TaCoPtZn (I-4m2) by PET-OMat-S (machine-learned potential) → bulk modulus B_0 205 GPa